Simulation summary

## ScIn2AlGaN5 (space group Cm)
r²SCAN+SOC results
energy of mixing from ScIn2Ga2N5 and ScIn2Al2N5 in the Cm structure: 0.286 meV/atom

## GaAlBAs3 (space group Imm2), (100) surface plane, 7.5 Å thick film
vdW-DF3-opt2 results
ionization energy: 4.91 eV

## Sr3SiCl2 (space group Immm)
LDA results
remark: doubtful: it includes the strain energy of another functional's geometry
formation energy: -1.52 eV/atom

## LaCoGeN (space group P4/nmm), (100) surface, 7.6 Å film
PBEsol results
surface energy: 1.56 J/m2

## MnFe2PtNi4 (space group Amm2)
HSE06 results
net magnetic moment: 1.77 μB/atom

## WMo2S6 (space group Cm), neutral V_Mo defect, periodic cell with 36 atoms
HSE06+D3(BJ) results
computed widest gap near the Fermi level: 0.468 eV
computed gap between filled and empty levels: 0.435 eV

## W4Sn2TeS7Se4 (space group P1), dopant pair: middle
rVV10 results
remark: doubtful: the reference from which the result counts may be unsound
interaction energy of the pair (negative for attraction): 0.192 eV

## RhPt2Zn (space group I4/mmm), (100) surface plane, 5.8 Å thick film
PBEsol+DMFT results
largest lasting moment of a d shell in the paramagnet: 0.216 μB
largest instantaneous moment of a d shell: 1.251 μB
mass enhancement of the quasiparticles: 1.150

## Pd13Ni2 (space group P-1)
vdW-DF results
density of states within about 0.4 eV of the Fermi level: 1.569 states/eV per atom
spin polarisation near the Fermi level: -33.35 %
largest spin moment on one atom: 0.974 μB

## SrCoSi (space group P4/nmm), (100) surface plane, 9.7 Å thick film
LDA results
remark: doubtful: it includes the strain energy of another functional's geometry
surface energy: 1.21 J/m2

## Hf3NbCN2 (space group Imm2), (010) surface plane, 6.8 Å thick film
HSE06 results
work function: 2.90 eV

## SrMgPd5P2 (space group P4/mmm), neutral Mg interstitial, 36-atom cell
r²SCAN-L results
density of states within about 0.4 eV of the Fermi level: 0.294 states/eV per atom

## InGa6P7 (space group R3), neutral V_Ga defect (site 2 of 2), 28 atoms per supercell, pure elements as reference
SOGGA results
remark: doubtful: it includes the strain energy of another functional's geometry
formation energy: 4.59 eV

## In4Se3S (space group R3m), Sn_In defect (site 1 of 4), 1 of 16 replaced
LDA results
remark: doubtful: the moment doesn't fit the electron count, so bands are partly filled on this k-mesh
computed gap between filled and empty levels: 0.000 eV

## Ag4Zn8Ga (space group Pmm2)
SG4 results
remark: doubtful: it includes the strain energy of another functional's geometry
formation energy: -0.01 eV/atom

## Ni2Cu7 (space group P-62m), neutral Cu_Ni defect, periodic cell with 27 atoms
MS-PBEl results
density of states within about 0.4 eV of the Fermi level: 0.573 states/eV per atom